Al4Sb3As [P-43m], Rh_Al center, an ordered alloy by DD-RSH-CAM (remark: spin-orbit coupling matters here, and is left out; less sure for a partly filled d or f shell; a charge may not be stable) → transition level ε(−1/−2) measured from the VBM 1.30 eV, transition level ε(−1/−2) measured down from the CBM 0.17 eV
hafnium oxide (HfO2) [Pca2_1], As_O center, on the 4a site with 3 Hf + 1 O neighbours at a mean 2.21 Å by G₀W₀@r²SCAN + r²SCAN relaxation energies (remark: an unsure finite-size correction; the host's gap may be too narrow; not converged with the cell's size; not checked against measurements) → transition level ε(+7/+5) measured from the VBM 1.67 eV
3C-silicon carbide [F-43m], Zn_Si center, net spin 3 μB at charge +1 and 2 μB at charge 0 by r2SCAN meta-GGA (remark: this method missed its lab check) → transition level ε(+1/0) measured from the VBM 0.11 eV, transition level ε(+1/0) measured down from the CBM 1.61 eV
monoclinic ZrO2 [P21/c], interstitial Zr, net spin 0 μB at charge 0 and 1 μB at charge -1, in a metastable form at charge 0 by HISS (remark: this method missed its lab check) → transition level ε(0/−1) measured from the VBM 5.54 eV, transition level ε(0/−1) measured down from the CBM 0.60 eV
IGZO (InGaZnO4) [P2/m], Sn_In-Li_Zn associate, with its cations ordered, on the In site with 6 O neighbours at a mean 2.19 Å, net spin 1 μB at charge +1 and 0 μB at charge 0, in a metastable form at charge +1 by DD-r²SCAN (remark: the pair isn't bound at some charges) → transition level ε(+1/0) measured from the VBM 0.86 eV, transition level ε(+1/0) measured down from the CBM 3.22 eV
alpha-quartz silica [P3_221], Zr_Si-Sn_Si associate, in its lowest form at each charge by DD-r²SCAN (remark: the pair may not be bound; not checked against measurements) → transition level ε(+1/0) measured from the VBM 2.40 eV, pressure coefficient of the (+1/0) charge transition level with respect to the valence band edge 129 meV/GPa, linear pressure coefficient of E_CBM − ε(+1/0) 0 meV/GPa
interstitial Y in a-Si:H with 10 at.% H, mean over cells' lowest sites by HSE06 on r²SCAN geometries (remark: not checked against measurements; a learned potential made the glass; charge or spin leaves the guest in some cells; an electronic state is unsure) → transition level ε(+1/0) measured from the VBM 1.05 eV
hafnon (hafnium silicate), Ni_Hf center by HSE06 hybrid DFT (remark: less sure for a partly filled d or f shell; a charge may not be stable; the host's gap may be too narrow; this method missed its lab check) → transition level ε(+2/+1) measured from the VBM 0.01 eV, transition level ε(+2/+1) measured down from the CBM 7.23 eV
gallium nitride (GaN), Be_Ga-Be_Ga associate, in its lowest form at each charge by HSE06 hybrid DFT (remark: the pair may not be bound; not checked against measurements) → transition level ε(−1/−2) measured from the VBM 1.23 eV, pressure coefficient of the (-1/-2) charge transition level with respect to the valence band edge -17 meV/GPa, linear pressure coefficient of E_CBM − ε(-1/-2) 55 meV/GPa
Al3InP4 [P-43m], Cr_Al center, an ordered alloy by DD-RSH-CAM (remark: less sure for a partly filled d or f shell; this method missed its lab check) → transition level ε(0/−1) measured from the VBM 1.05 eV, transition level ε(0/−1) measured down from the CBM 1.50 eV
interstitially incorporated Co in amorphous TiSi2O6, mean over cells' lowest sites by PBEsol on r²SCAN geometries (remark: not checked against measurements; a learned potential made the glass; charge or spin leaves the guest in some cells; an electronic state is unsure; this method may prefer other sites) → transition level ε(0/−1) measured from the VBM 3.31 eV
hexagonal lanthanum oxide [P-3m1], V_O-Y_La associate, in its lowest form at each charge by DD-r²SCAN (remark: not checked against measurements) → transition level ε(+1/0) measured from the VBM 4.69 eV, pressure coefficient of the (+1/0) charge transition level with respect to the valence band edge 15 meV/GPa, linear pressure coefficient of E_CBM − ε(+1/0) -12 meV/GPa
interstitially incorporated Rh in amorphous Ta3N5, mean over cells' lowest sites by HSE06 on r²SCAN geometries (remark: not checked against measurements; a learned potential made the glass; charge or spin leaves the guest in some cells; a charge between them is left out, as it didn't stay on the guest) → transition level ε(+1/−1) measured from the VBM 1.83 eV
Dy2O3 [Ia-3], Au on Dy's site, on the 24d site with 6 O neighbours at a mean 2.28 Å by r²SCAN with HSE06 band edges (remark: spin-orbit coupling matters here, and is left out; less sure for a partly filled d or f shell; an unsure finite-size correction; may be too deep; the host's gap may be too narrow) → transition level ε(−2/−4) measured from the VBM 5.11 eV, transition level ε(−2/−4) measured down from the CBM 0.35 eV
ordered Ga₀.₇₅Al₀.₂₅P [No. 215], Bi atom occupying an Al lattice site, ordered alloy by G₀W₀@r²SCAN + r²SCAN relaxation energies (remark: spin-orbit coupling matters here, and is left out; not converged with the cell's size; not checked against measurements) → transition level ε(+2/+1) measured from the VBM 0.69 eV, transition level ε(+1/0) measured from the VBM 1.26 eV
bixbyite indium oxide [Ia-3], Pd_In center, on the In site with 6 O neighbours at a mean 2.18 Å, net spin 0 μB at charge +1 and 1 μB at charge 0 by HSE06 hybrid DFT → transition level ε(+1/0) measured from the VBM 2.27 eV, transition level ε(+1/0) measured down from the CBM 0.34 eV
α-alumina [R-3c], Sc_Al center, net spin 1 μB at charge +1 and 0 μB at charge 0 by DD-r²SCAN → transition level ε(+1/0) measured from the VBM 1.14 eV, transition level ε(+1/0) measured down from the CBM 9.01 eV
interstitially incorporated Rh in amorphous La2O3, mean over cells' lowest sites by r²SCAN+rVV10 on r²SCAN geometries (remark: not checked against measurements; a learned potential made the glass) → transition level ε(+3/+2) measured from the VBM 0.77 eV, transition level ε(+2/+1) measured from the VBM 1.29 eV, transition level ε(+1/−1) measured from the VBM 2.37 eV
BiSbTe3 [P2/m], Ca_Sb center, an ordered alloy by r²SCAN+rVV10 with HSE06 band edges + a hydrogenic model with r²SCAN's band mass (remark: an unsure finite-size correction; spin-orbit coupling matters here, and is left out; this method missed its lab check) → transition level ε(0/−1) measured from the VBM 0.00 eV, transition level ε(0/−1) measured down from the CBM 0.60 eV
rutile GeO2 [P42/mnm], Al on Ge's site next to Si on Ge's site, in its lowest form at each charge by HSE06 hybrid DFT (remark: its two charges lie on unlike sites or axes; not checked against measurements) → transition level ε(0/−1) measured from the VBM 0.39 eV, pressure coefficient of the (0/-1) charge transition level with respect to the valence band edge -5 meV/GPa, linear pressure coefficient of E_CBM − ε(0/-1) 58 meV/GPa
GaAl3P4 [P-43m], Ag on Al's site, an ordered alloy by r²SCAN with HSE06 band edges + a polaron self-interaction correction (remark: less sure for a partly filled d or f shell; may be too deep; a charge may not be stable) → transition level ε(−1/−2) measured from the VBM 1.37 eV, transition level ε(−1/−2) measured down from the CBM 0.94 eV
c-boron nitride, B_i center, net spin 1 μB at charge 0 and 0 μB at charge -1 by DD-r²SCAN → transition level ε(0/−1) measured from the VBM 4.91 eV, transition level ε(0/−1) measured down from the CBM 1.77 eV
β-gallium oxide, V_O-Li_Ga associate, on the Ga site with 4 O neighbours at a mean 1.84 Å and the O site with 3 Ga neighbours at a mean 1.91 Å, net spin 2 μB at charge +2 and 1 μB at charge +1 by HISS (remark: this method missed its lab check) → transition level ε(+2/+1) measured from the VBM 1.23 eV, transition level ε(+2/+1) measured down from the CBM 4.16 eV
an adatom of Ni on free-standing monolayer 1T-PtS2 by rev-vdW-DF2 (remark: at one charge the adatom has sunk in, nearly as a split interstitial; the same atoms are lower as another defect; such values missed their lab check) → transition level ε(0/−1) measured from the VBM 1.91 eV, transition level ε(0/−1) measured down from the CBM -0.15 eV, (0/-1) charge transition level relative to the vacuum level -4.65 eV
HZO (HfZrO4) [Pc], Ta_Hf-N_O associate, an ordered alloy, in its lowest form at each charge by HSE06 hybrid DFT (remark: not checked against measurements) → transition level ε(−1/−2) measured from the VBM 5.18 eV, pressure coefficient of the (-1/-2) charge transition level with respect to the valence band edge 25 meV/GPa, linear pressure coefficient of E_CBM − ε(-1/-2) -14 meV/GPa
aluminum nitride (AlN), Li_Al center by HSE06 hybrid DFT (remark: the host's gap may be too narrow) → transition level ε(+1/0) measured from the VBM 0.40 eV, transition level ε(+1/0) measured down from the CBM 5.19 eV
zinc-blende GaP [F-43m], Pd on Ga's site, net spin 2 μB at charge +1 and 3 μB at charge 0 by r2SCAN meta-GGA (remark: the spin is unsure; this method missed its lab check) → transition level ε(+1/0) measured from the VBM 0.10 eV, transition level ε(+1/0) measured down from the CBM 1.75 eV
As substituting for Se in freestanding pentagonal-structured monolayer PdSe2 by dielectric-dependent range-separated hybrid r²SCAN (remark: such values missed their lab check) → transition level ε(+1/0) measured from the VBM 0.37 eV, transition level ε(+1/0) measured down from the CBM 2.43 eV, (+1/0) charge transition level relative to the vacuum level -5.93 eV, transition level ε(0/−1) measured from the VBM 1.68 eV, transition level ε(0/−1) measured down from the CBM 1.12 eV, (0/-1) charge transition level relative to the vacuum level -4.62 eV
zinc selenide (ZnSe), Ti_Zn center, net spin 0 μB at charge +2 and 1 μB at charge +1 by HSE06 hybrid DFT → transition level ε(+2/+1) measured from the VBM 0.30 eV, transition level ε(+2/+1) measured down from the CBM 2.12 eV
β-silicon nitride, Tc_Si center, net spin 2 μB at charge +1 and 1 μB at charge 0 by r2SCAN meta-GGA (remark: this method missed its lab check) → transition level ε(+1/0) measured from the VBM 1.30 eV, transition level ε(+1/0) measured down from the CBM 3.69 eV
Ti_W in free-standing monolayer 2H-WS2 under 2% biaxial tensile strain by r²SCAN+rVV10 + spin-orbit coupling (remark: such values missed their lab check) → transition level ε(0/−1) measured from the VBM 0.63 eV, transition level ε(0/−1) measured down from the CBM 0.80 eV, (0/-1) charge transition level relative to the vacuum level -5.16 eV, transition level ε(−1/−2) measured from the VBM 1.66 eV, transition level ε(−1/−2) measured down from the CBM -0.23 eV, (-1/-2) charge transition level relative to the vacuum level -4.13 eV
AlGa7As8 [F-43m], Au_Ga center, an ordered alloy, on the 4a site with 4 As neighbours at a mean 2.46 Å by HSE06 hybrid DFT (remark: spin-orbit coupling matters here, and is left out; may be too deep; less sure for a partly filled d or f shell) → transition level ε(−1/−2) measured from the VBM 0.89 eV, transition level ε(−1/−2) measured down from the CBM 0.59 eV